Task: estimate the DFT-LDA result for BaF2 (No. 189) (remark: doubtful: it includes the strain energy of another functional's geometry).
Answer: energy difference ΔE with respect to the fluorite structure 21.60 meV/atom